According to DFT (PBEsol), Zn2CaP2 [P-3m1] (ε_[0001] = -1%, uniaxial) has a frequency of the lowest Γ-point optical mode (negative values denote imaginary frequencies) of 93.03 cm⁻¹. At the r2SCAN+D3(BJ) level, WGe2 [I4/mmm] shows a formation enthalpy of 0.07 eV/atom. At the r2SCAN meta-GGA level, PtAgCu3 [R3m] shows a density of states N(E) averaged over approximately EF ± 0.2 eV of 0.316 states/eV per atom. At the WC level, In2Li [P-3m1] shows a mean Fermi velocity ⟨vF⟩ of 9.636 10⁵ m/s.